## monoclinic Ag3TeSeS2F [Cm]
HSE06 hybrid DFT results
remark: doubtful: the cell and its end members may not have kept one structure
energy of mixing from Ag3TeS3F and Ag3TeSe3F in the R3m structure: 1.532 meV/atom